Computed values

Q: What does r²SCAN+rVV10 give for a surface Ru atom (bonded to 9 Ru, and to F of the adsorbate; level with the adsorbate-free surface's top heavy atom; one of 3 alike) beside intact adsorbed HfF4 on clean Ru(0001) (surface concentration Γ = 0.99 nm⁻²)?
A: The shortest bond length Ru-Ru is 2.60 Å, the longest bond length Ru-Ru is 2.74 Å and the bond length Ru-F (to the adsorbate) is 2.24 Å.